Within DD-PBE0, an O vacancy in amorphous In-Ga-Zn oxide (In:Ga:Zn = 2:1:1) (mean over sites) (remark: a learned potential made the glass; not checked against measurements; some of its traps are shallow in r2SCAN, and may ionise in a larger cell) is found to have a (+2/0) defect level below the bottom of the conduction band of 0.10 eV, an EC − ε(+2/0) after any downhill hop in each charge state of -0.07 eV and a +2/0 transition level below the conduction band, with both charges kept at one site of 0.35 eV. oxygen interstitial (O_i) in amorphous In-Ga oxide with In:Ga = 2:1 (at a site where it rests at charge 0 as a peroxide ion, with O bonded to Ga at 2.03 Å, In at 2.17 Å, In at 2.58 Å, and O bonded to Ga at 2.13 Å, In at 2.23 Å) was studied in HISS (remark: a learned potential made the glass; not checked against measurements, and a related check on crystals missed; one site in one model), where its (0/-2) defect level below the bottom of the conduction band equals 0.81 eV and its (0/-2) defect level above the top of the valence band equals 2.59 eV. F on O's site in amorphous In-Ga-Zn oxide (In:Ga:Zn = 1:3:2) (at an O site originally bonded to Ga at 1.84 Å, Zn at 1.89 Å, In at 2.16 Å) was studied in DD-PBE0 (remark: a learned potential made the glass; not checked against measurements; one site in one model; may include the glass's own relaxation; the ion has left its site, so it's more like an interstitial near a neutral vacancy), where its (+1/-1) defect level below the bottom of the conduction band equals 0.10 eV. Within DD-PBE0, O at an interstitial site in amorphous In-Ga-Zn oxide (In:Ga:Zn = 5:1:3 at. ratio) (at a site where it rests at charge 0 as a peroxide ion, with O bonded to Ga at 2.03 Å, Zn at 2.14 Å, In at 2.37 Å, and O bonded to Zn at 2.13 Å, Zn at 2.21 Å, In at 2.31 Å) (remark: a learned potential made the glass; not checked against measurements, and a related check on crystals missed; a single hole may be bound too weakly; one site in one model) is found to have a (0/-1) defect level below the bottom of the conduction band of 0.66 eV, a (-1/-2) defect level below the bottom of the conduction band of 1.25 eV, a (0/-1) defect level above the top of the valence band of 2.22 eV and a (-1/-2) defect level above the top of the valence band of 1.63 eV. an O vacancy in amorphous InGaZnO4 (cooled at 3 K/ps) (168-atom sample no. 2) was studied in HSE06 (relaxed in HSE06) (remark: a learned potential made the glass; not checked against measurements; the RPA puts such levels lower in energy), where its depth of the thermodynamic transition level ε(+2/0) below the CBM, using the most stable site for each charge equals -0.24 eV. Within HISS, an interstitial O2 molecule in amorphous Ga-Zn oxide (Ga:Zn = 1:2) (at a site beside a void where it rests at charge 0 as a triplet O2 molecule, with O bonded to no metal, and O bonded to no metal) (remark: a learned potential made the glass; not checked against measurements, and a related check on crystals missed; one site in one model; includes a lasting rearrangement of the glass) is found to have a (0/-2) defect level below the bottom of the conduction band of 1.02 eV, a (0/-1) defect level below the bottom of the conduction band of 1.17 eV and a (-1/-2) defect level below the bottom of the conduction band of 0.87 eV. Within HSE06 (relaxed in HSE06), substitutional N at the O site in a-InGaZnO with In:Ga:Zn = 2:2:1 (oxygen site, original nearest neighbors: Ga 1.89 Å, In 2.08 Å, In 2.09 Å) (remark: a learned potential made the glass; not checked against measurements, and a related check on crystals missed; one site in one model) is found to have a (+1/0) defect level below the bottom of the conduction band of 0.05 eV, a (0/-1) defect level below the bottom of the conduction band of 1.20 eV, a (+1/-1) defect level above the top of the valence band of 2.04 eV, a (+1/0) defect level above the top of the valence band of 2.62 eV and a (0/-1) defect level above the top of the valence band of 1.47 eV. amorphous In2O3 with one O atom replaced by F (O site, d(O–In) = 2.17, 2.18, 2.29, 2.37 Å in the pristine structure) was studied in HSE06 (relaxed in HSE06) (remark: a learned potential made the glass; not checked against measurements; one site in one model), where its (+1/-1) defect level below the bottom of the conduction band equals -1.48 eV. O at an interstitial site in amorphous In-Ga-Zn oxide (In:Ga:Zn = 2:1:3 at. ratio) (at a site where it rests at charge 0 as a peroxide ion, with O bonded to In at 2.16 Å, In at 2.25 Å, In at 2.29 Å, and O bonded to Zn at 2.07 Å, Zn at 2.10 Å) was studied in HSE06 (relaxed in HSE06) (remark: a learned potential made the glass; not checked against measurements, and a related check on crystals missed; one site in one model; includes a lasting rearrangement of the glass; a lower form of another sort isn't counted), where its (-1/-2) defect level below the bottom of the conduction band equals 1.26 eV and its (-1/-2) defect level above the top of the valence band equals 1.03 eV. Within HISS, interstitial O in amorphous Ga-Zn oxide (Ga:Zn = 1:5) (at a site where it rests at charge 0 as a peroxide ion, with O bonded to Zn at 1.90 Å, Zn at 1.97 Å, and O bonded to Zn at 2.07 Å, Zn at 2.08 Å) (remark: a learned potential made the glass; not checked against measurements, and a related check on crystals missed; one site in one model) is found to have a (0/-2) defect level below the bottom of the conduction band of 1.59 eV and a (0/-2) defect level above the top of the valence band of 1.78 eV. a vacancy of B beside a vacancy of N in free-standing monolayer h-BN was studied in dielectric-dependent range-separated hybrid r2SCAN (remark: the conduction band edge is a weakly bound state; an unsure charge correction; such values missed their lab check), where its (-1/-2) defect level below the bottom of the conduction band equals 0.10 eV. oxygen interstitial (O_i) in amorphous In-Zn oxide with In:Zn = 1:1 (site forming a peroxide in charge state 0, one O bonded to Zn (2.02 Å) and In (2.24 Å), the other to two In (2.19 and 2.32 Å)) was studied in DD-PBE0 (remark: a learned potential made the glass; not checked against measurements, and a related check on crystals missed; one site in one model; includes a lasting rearrangement of the glass), where its (0/-2) defect level below the bottom of the conduction band equals 0.67 eV and its (0/-2) defect level above the top of the valence band equals 1.88 eV. Within HSE06 (relaxed in HSE06), amorphous indium zinc oxide (5:1 In:Zn) with one O replaced by N (oxygen site, original nearest neighbors: Zn 1.93 Å, In 2.10 Å, In 2.14 Å) (remark: a learned potential made the glass; not checked against measurements, and a related check on crystals missed; the RPA puts such levels lower in energy; one site in one model) is found to have a (+1/-1) defect level below the bottom of the conduction band of -0.13 eV. an interstitial O2 molecule in amorphous In-Zn oxide (In:Zn = 1:3) (at a site beside a void where it rests at charge 0 as a triplet O2 molecule, with O bonded to no metal, and O bonded to Zn at 2.30 Å) was studied in HISS (remark: a learned potential made the glass; not checked against measurements, and a related check on crystals missed; one site in one model), where its (0/-2) defect level below the bottom of the conduction band equals 0.93 eV, its (0/-1) defect level below the bottom of the conduction band equals 1.00 eV and its (-1/-2) defect level below the bottom of the conduction band equals 0.85 eV. Within r2SCAN, interstitial H in amorphous In-Ga-Zn oxide (In:Ga:Zn = 1:3:6) (mean over samples) (remark: a learned potential made the glass; not checked against measurements; the RPA puts such levels lower in energy; some of its traps are shallow in r2SCAN, and may ionise in a larger cell) is found to have a depth of the thermodynamic transition level ε(+1/-1) below the CBM, using the most stable site for each charge of -0.57 eV. hydrogen interstitial (H_i) in amorphous In-Ga oxide with In:Ga = 1:5 (model 7 (180 atoms/cell)) was studied in DD-PBE0 (remark: a learned potential made the glass; not checked against measurements), where its conduction band minimum minus the (+1/-1) transition level from the lowest formation energy over sites in each charge state (only the hydride included for -1) equals -0.02 eV and its depth of the thermodynamic transition level ε(+1/-1) below the CBM, using the most stable site for each charge equals 0.07 eV.